crystal, symmetry, case, method, remark, result
Hf4N5, I4/m, -, r2SCAN, −0.34 eV on another face, ΔE_H* (r2SCAN) -0.08 eV
AlGa₃Ti₂, No. 65, -, r2SCAN, -, ΔE_H* (r2SCAN) -0.09 eV; OH adsorption energy (r2SCAN) -0.926 eV; ΔE(H*) − ΔE(OH*) computed with r2SCAN 0.84 eV
Ni3Rh2, Immm, (110) surface, r2SCAN, -, ΔE_H* (r2SCAN) -0.57 eV; ΔE_S* (r2SCAN) -1.992 eV; hydrogen adsorption energy minus sulfur adsorption energy with the r2SCAN meta-GGA functional 1.43 eV
zirconium monoboride (ZrB), No. 166, (0001) slab, r2SCAN, -, ΔE_H* (r2SCAN) -1.29 eV
Au₅Pd₇(001), No. 12, -, r2SCAN, -, ΔE_H* (r2SCAN) -0.74 eV; OOH adsorption energy (r2SCAN) 3.572 eV; ΔE(H*) − ΔE(OOH*) computed with r2SCAN -4.31 eV
Ta2ZnGa2Al3, P-4m2, -, r2SCAN, -, ΔE_H* (r2SCAN) -0.79 eV
Hf2Zr2Al3, P6/mmm, "(10-12) surface, slab: large", r2SCAN, -, ΔE_H* (r2SCAN) -1.276 eV
Cu₂LiO₂(001), No. 62, -, r2SCAN, -, ΔE_H* (r2SCAN) 0.36 eV
Pd₂ThY(102), No. 26, slab: large, r2SCAN, -, ΔE_H* (r2SCAN) -0.604 eV; CO adsorption energy (r2SCAN) -2.18 eV; ΔE(H*) − ΔE(CO*) computed with r2SCAN 1.57 eV
Ca₃Ga₂Pt₂(100), No. 57, -, r2SCAN, -, ΔE_H* (r2SCAN) -0.88 eV; ΔE_S* (r2SCAN) -2.899 eV; hydrogen adsorption energy minus sulfur adsorption energy with the r2SCAN meta-GGA functional 2.02 eV
NdCo2Ge2, I4/mmm, (001) surface, r2SCAN, -, ΔE_H* (r2SCAN) -0.28 eV; ΔE_S* (r2SCAN) -3.00 eV; hydrogen adsorption energy minus sulfur adsorption energy with the r2SCAN meta-GGA functional 2.72 eV
CuSbSiTe(0001), No. 160, -, r2SCAN, -, ΔE_H* (r2SCAN) 0.26 eV
PbPt₅Si(001), No. 123, -, r2SCAN, -, ΔE_H* (r2SCAN) -0.67 eV; ΔE_O* (r2SCAN) 1.44 eV; hydrogen adsorption energy minus oxygen adsorption energy with the r2SCAN meta-GGA functional -2.12 eV
Y4Mg3Pt2, P2/m, -, r2SCAN, -, ΔE_H* (r2SCAN) -0.96 eV; CH₃ adsorption energy (r2SCAN) -0.16 eV
Ca₂MnP₃Pd₇(116), No. 119, -, r2SCAN, -, ΔE_H* (r2SCAN) -0.65 eV; ΔE_O* (r2SCAN) 0.52 eV; hydrogen adsorption energy minus oxygen adsorption energy with the r2SCAN meta-GGA functional -1.16 eV
AlGeRh(100), No. 11, -, r2SCAN, -, ΔE_H* (r2SCAN) -0.131 eV; CO adsorption energy (r2SCAN) -0.73 eV; ΔE(H*) − ΔE(CO*) computed with r2SCAN 0.60 eV